Computed values

Q: What does r²SCAN give for YAgAl2 (R-3m)?
A: The unscreened Drude plasma frequency ħω_p is 3.55 eV, the minimum principal-axis bare plasma energy ħω_p,min is 2.79 eV, the energy of the lowest plasmon mode is 13.50 eV, the solar absorptivity of the opaque material is 42 %, the visible transmittance T_vis at a film thickness of 10 nm is 22 % and the spectral width of the indefinite-permittivity range is 0.00 eV.

Q: What does r²SCAN give for Sc₄SnAsSe₂ (P2/m, no. 10)?
A: The unscreened Drude plasma frequency ħω_p is 3.56 eV, the minimum principal-axis bare plasma energy ħω_p,min is 3.49 eV, the energy of the lowest plasmon mode is 17.20 eV, the solar absorptivity of the opaque material is 58 %, the visible transmittance T_vis at a film thickness of 10 nm is 38 % and the spectral width of the indefinite-permittivity range is 0.00 eV.